Simulation summary

Formula, Space group, System, Functional, Remark, Result, observed
H2As2ZrO6, P-3m1, -, LDA, -, highest Gamma-point phonon wavenumber of the calculated cell 2250 cm⁻¹, -
CdZn2SeTe2, P2, under uniaxial strain of +2.4% in the [010] direction, PET-OMAD-S (machine-learned potential), -, lowest optical-branch frequency at the BZ center (negative for an imaginary mode) 26.47 cm⁻¹, -
Ga2SbS4, I4/m, ε_biax = +2.4% in the (001) plane, HSE06, without LO-TO splitting, maximum zone-center phonon frequency (no LO-TO splitting) 395 cm⁻¹, -
VWPt2, Cmmm, -, PBEsol, without LO-TO splitting, maximum zone-center phonon frequency (no LO-TO splitting) 221 cm⁻¹, -
Cu3AsS4, P-43m, +1% uniaxial strain along [110], OFR2, -, calculated band gap Eg 0.0 eV, unstrained Cu3AsS4 (phase not stated): band gap = 1.24 eV (298 K)
Zn3MoO6, R-3, -, HSE06, -, atomic volume 11 A^3/atom, -
HfZrS2Se2, Cm, under uniaxial strain of +3% in the [010] direction, rVV10, -, atomic volume 25 A^3/atom, -
NbTaSi2C4, P3m1, under uniaxial strain of -0.8% in the [11-20] direction, PET-OMAD-S (machine-learned potential), -, atomic volume 12 A^3/atom, -
tantalum tetrafluoride, I4/mmm, ε_biax = -3% in the (001) plane, HSE06+D3(BJ), -, electronic DOS in a window of about ±0.2 eV centered on the Fermi energy 0.216 states/eV per atom; strain energy 30.77 meV/atom; average of the two in-plane principal stresses (tension taken as positive) -13.38 GPa, -
niobium digermanide, I4/mmm, -, PBEsol+DMFT, -, largest paramagnetic-state d-shell local moment at long times 0.046 μB; largest equal-time local magnetic moment of any d shell 1.732 μB; quasiparticle mass renormalization 1.073, -
Ti2Ta3VC4, C2, -, r²SCAN+SOC, -, atomic volume 12 A^3/atom, -
Li2Al, Cmcm, lattice fixed to that of Li2Ga, PBEsol, -, electronic DOS in a window of about ±0.2 eV centered on the Fermi energy 0.259 states/eV per atom, -
AgZn2GaSe4, I-42m, -1.2% uniaxial strain along [110], Hartree-Fock, without LO-TO splitting, maximum zone-center phonon frequency (no LO-TO splitting) 254 cm⁻¹, -
Be2Sn2P3As, C2, "+2.4% equibiaxial strain in (001), other strain components zero", r2SCAN, doubtful, average ε∞ 10.36; long-wavelength index of refraction (isotropic average) 3.219, -
InGaB4N6, Cm, -, PBEsol, doubtful, static dielectric constant κ 11, -
Cd4SiGeO8, F-43m, -, MACE-MPA-0 (machine-learned potential), -, Voigt–Reuss–Hill shear modulus 46.67 GPa; VRH Young's modulus 125.9 GPa; elastic stiffness coefficient c11 201.6 GPa; elastic stiffness coefficient c12 107.8 GPa; elastic stiffness coefficient c44 46.53 GPa; ν (Hill average) 0.349, -